When a Br atom (bonded to 3 Ru of the surface) of reacted TiBr4 (split into Br3Ti (on O and Ru) and Br (on Ru)) on Ru(0001)-(2×2) with 0.25 ML of O in hcp sites (coverage 0.99 per nm²) is calculated with PBEsol ΔSCF on r²SCAN+rVV10 geometries (remark: not checked against measurements; other products may be lower), the core-level Br 3d5/2 binding-energy shift (relative to Br bonded to Ti in gaseous TiBr4, after adding the adsorbate-free surface's work function) is -1.48 eV. We ran r²SCAN ΔSCF on r²SCAN+rVV10 geometries on a Br atom (bonded to 3 Mo of the surface) of adsorbed atomic Br on clean Mo(110) (coverage 0.89 per nm²) (remark: not checked against measurements) and found that its core-level Br 3d5/2 binding-energy shift (relative to Br bonded to H in gaseous HBr, after adding the adsorbate-free surface's work function) is -3.05 eV, its initial-state part of the Br 3d5/2 shift (relative to Br bonded to H in gaseous HBr, after adding the adsorbate-free surface's work function) is 0.91 eV and its final-state (screening) part of the Br 3d5/2 shift (relative to Br bonded to H in gaseous HBr, after adding the adsorbate-free surface's work function) is -3.96 eV. When a Br atom (in Br3Si; bonded to Si; one of 2 alike) of reacted SiBr4 (split into Br3Si (on O and Zr) and Br (on Zr)) on bare monoclinic ZrO2(-111) (coverage 0.75 per nm²) is calculated with PBEsol ΔSCF on r²SCAN+rVV10 geometries (remark: not checked against measurements; other products may be lower), the core-level Br 3d5/2 binding-energy shift (relative to Br bonded to Si in gaseous SiBr4) is -0.80 eV. When a Br atom (bonded to 2 La of the surface; accepting an H bond from O) of reacted HBr (split into Br (on La) and H (on O)) on bare hexagonal La2O3(0001) (coverage 0.83 per nm²) is calculated with HSE06 ΔSCF on r²SCAN+rVV10 geometries (remark: not checked against measurements; other products may be lower; a little less sure, as it converged slowly), the core-level Br 3d5/2 binding-energy shift (relative to Br bonded to H in gaseous HBr) is -4.46 eV.